According to DFT-r2SCAN, AlGe2As (Pmm2) has an enthalpy of formation of -0.28 eV per atom.

At the DFT-r2SCAN level, NaMgCl3 (Pnma) shows an enthalpy of formation of -2.12 eV per atom.

At the r²SCAN+U level, TaV2O6 (P1) shows an enthalpy of formation of -2.71 eV per atom.

At the HSE06+D3 level, yttrium(III) telluride (Immm) shows an enthalpy of formation of -1.64 eV per atom.

According to r²SCAN+rVV10, Li12Mg4Pd5Ge5Te3 (R3m) has an enthalpy of formation of -0.69 eV per atom.

At the DFT-r2SCAN level, Sr2In (Pnma) shows an enthalpy of formation of -0.42 eV per atom.

At the r²SCAN+rVV10 level, Cs3NaAg2Si3Te9 (P2_13) shows an enthalpy of formation of -0.52 eV per atom.

At the DFT-r2SCAN level, zinc metaborate (I-4) shows an enthalpy of formation of -2.32 eV per atom.

At the r²SCAN+U level, CrRhF6 (R-3) shows an enthalpy of formation of -2.42 eV per atom.

At the DFT-r2SCAN level, NaAuSn2Cl6 (Pa-3) shows an enthalpy of formation of -1.18 eV per atom.

At the r²SCAN+rVV10 level, KNa3InGa3BiSb15 (Pm) shows an enthalpy of formation of -0.22 eV per atom.

According to DFT-HSE06, MgBe2S3 (Cc) has an enthalpy of formation of -1.26 eV per atom.

At the r²SCAN+rVV10 level, rock-salt CdS (Fm-3m) shows an enthalpy of formation of -0.75 eV per atom. When CdS (greenockite, P63mc) is measured, the formation enthalpy is -0.839 eV/atom (298.15 K).

At the DFT-HSE06 level, Bi6O6TeBr4 (I4/mmm) shows an enthalpy of formation of -1.02 eV per atom.

At the DFT-HSE06 level, Li3HfTa2Ir3Ga2Si (Imm2) shows an enthalpy of formation of -0.82 eV per atom.

At the r²SCAN+rVV10 level, KLi2Al3AsP3 (Imm2) shows an enthalpy of formation of -0.70 eV per atom.